Simulation summary

crystal	symmetry	method	remark	magnetic moment per atom [μB per atom]
iridarsenite (IrAs2)	P21/c	r2SCAN meta-GGA	-	0.0
potassium thallium fluoride KTlF4	P3_121, #152	HSE06 hybrid DFT	-	0.0
rubidium scandium chromium fluoride Rb4ScCr2F12	Imma, #74	r2SCAN+U	-	0.0
Zr2NiS	P21/m	r2SCAN meta-GGA	the magnetic order is undecided	0.1
silver gold technetium iodide AgAuTcI6	R3, #146	r2SCAN+rVV10	-	0.0
Mg-Pb compound Mg3Pb	Pm-3m, #221	r2SCAN meta-GGA	-	0.0
Lu6O7S2	R-3, #148	r2SCAN meta-GGA	-	0.0
Ba3V2O5I2	I4/mmm, #139	r2SCAN+rVV10	-	0.0
iron nickel germanide FeNi6Ge	Fm-3m, #225	r2SCAN meta-GGA	-	0.8
silver titanium vanadium selenide AgTi2VSe6	P-31m, #162	r2SCAN+rVV10	-	0.0
bismuth selenide BiSe	I-4, #82	r2SCAN+rVV10	-	0.0
yttrium ruthenium germanide Y2Ru3Ge5	Ibam, #72	r2SCAN meta-GGA	-	0.0
LiGaS2	Pna21	r2SCAN meta-GGA	-	0.0
lead iron uranium oxide PbFeU6O16	Imm2, #44	r2SCAN+U+rVV10	the magnetic order is undecided	0.5
Sc-Ni-Pd compound Sc2NiPd	Fm-3m, #225	DFT (PBE)	-	0.0
sodium lanthanum tantalum oxide NaLaTa2O7	I-4m2, #119	r2SCAN meta-GGA	-	0.0
Sc-Sn compound Sc2Sn	Pnma, #62	DFT (PBE)	-	0.0
rubidium iridium fluoride RbIrF6	R-3, #148	r2SCAN meta-GGA	the magnetic order is undecided	0.0
KTh2SbSe3	Cc, #9	r2SCAN+rVV10	-	0.0
Ca-Hg-Tl compound Ca3HgTl	P4_2/mnm, #136	r2SCAN meta-GGA	-	0.0
GaSbO4	Cmmm, #65	r2SCAN meta-GGA	-	0.0
KNaO	P-62m	r2SCAN meta-GGA	-	0.0
Co2TeSe3	Pc, #7	r2SCAN meta-GGA	-	0.3
La2PdO2S2	Immm, #71	HSE06 hybrid DFT	-	0.0
Cs4NaI3	Pm-3m	DFT (PBE)	-	0.0
ZrSe2S	P21/m	r2SCAN+rVV10	-	0.0
Li-Sc-Sn compound LiSc4Sn3	P-6c2, #188	DFT (PBE)	-	0.0
magnesium nickel germanide MgNiGe	F-43m, #216	r2SCAN meta-GGA	-	0.0
lead fluoride Pb3F10	C2/m, #12	r2SCAN+rVV10	-	0.0
CsRbCr2Br6	P21	r2SCAN+rVV10	-	0.0
scandium hafnium nickel carbide ScHfNiC3	P4/nmm, #129	r2SCAN meta-GGA	-	0.0
lithium vanadium molybdenum oxide LiVMoO6	Cm, #8	DFT (PBE)	-	0.0